Simulation summary

Formula & Symmetry & Case & Theory & n at 589 nm including e–h interaction & experiment \\
\hline
Hf3GeO8 & Pmmm & - & G0W0+BSE & 2.097 & - \\
MgGeN2 & R-3m & - & HSE06+BSE & 2.498 & - \\
ZrSnSi2O7 & C2 & using the SnZrGe2O7 cell parameters & HSE06+BSE & 2.154 & - \\
NaLiS & P42/mmc & - & HSE06+BSE & 2.219 & - \\
ordered Mg0.5Zn0.5O & P-3m1 & +1% [0001] uniaxial strain & HSE06+BSE & 1.961 & - \\
NaIO3 & R3m & - & G0W0+BSE & 1.934 & NaIO3 (orthorhombic, Pnma): refractive index = 1.74 (at 589 nm, greatest principal value) \\
ordered Zr0.5Ti0.5GeO4 & Immm & - & G0W0+BSE & 2.237 & - \\
ordered Zn0.25Mg0.75S0.75Se0.25 & R3m & - & HSE06+BSE & 2.323 & - \\